YTlPbI6 in P312 / PBEsol / ΔE_f -1.16 eV per atom
Nb5Mo in Cmmm, #65 / MACE-MPA-0 (machine-learned potential) / cell volume per atom 17.7 Å^3/atom
Y6WO12 in R-3, #148, [0001] axis strained by +2.4%, remaining dimensions unchanged / r²SCAN / lowest optical-branch frequency at the BZ center (negative for an imaginary mode) 110.0 cm^-1
SnGe3O6 in R3, #146, at 1.5 gigapascals / optB88-vdW (remark: without LO-TO splitting) / highest Γ-point phonon frequency 613 cm^-1
GaSeBr in P2_1/m, #11 / DD-RSH-CAM / theoretical minimum direct band gap 4.092 eV
CaAgGaTe3 in Cm / r²SCAN / calculated density 4.755 g/cm^3 / mean distance to the closest neighbouring atom 2.721 Å / unit-cell parameter a 15.21 Å / b-axis length 4.521 Å / c 6.776 Å / ∠(a, c) of the conventional cell 115.9 degrees
AgZn2Ga in R3m, #160 / PET-MAD-S 1.6 (machine-learned potential) / cell volume per atom 15.8 Å^3/atom
ZrHfN2 in P-6m2, on the lattice of ZrMoN2 / BLYP / theoretical E_g 0.00 eV
MgAgGaS3 in Cm, #8 / HSE06 / highest Γ-point phonon frequency of the simulation cell 394.8 cm^-1
KTaF6 in Fm-3m, #225, constrained to the RbTaF6 lattice / B3PW91 / theoretical minimum direct band gap 8.817 eV
Gd3KNa2S6 in C2/m, #12 / B3PW91 / largest on-site spin moment 6.851 μB
FrBrCl in C2/m / r²SCAN / cell volume per atom 44.0 Å^3/atom
RuCu2Ti in F-43m / HSE06 (remark: doubtful: the cell is unstable against strain in DFT) / elastic constant C11 174.3 GPa / elastic constant C12 182.3 GPa / elastic constant C44 82.34 GPa
CaZn3O4 in Pm-3m, #221 / PET-OMAD-S (machine-learned potential) / cell volume per atom 10.7 Å^3/atom
EuIrGe2 in R-3m, #166 / WC / density of states within about 0.2 eV of the Fermi energy 0.993 states/eV per atom / average v_F 2.513 10⁵ m/s / spin polarization near E_F 53.00 % / largest on-site spin moment 6.579 μB
CdSnTeO6 in P312, on the lattice of CdGeTeO6 / r²SCAN / lowest optical-branch frequency at the BZ center (negative for an imaginary mode) 99.96 cm^-1